Computed values

Calculations on the (1 1 0) face of CsCl-type RuHf (9.1 Å film) with DFT (PBE) yield an E_vac − EF of 4.4 eV.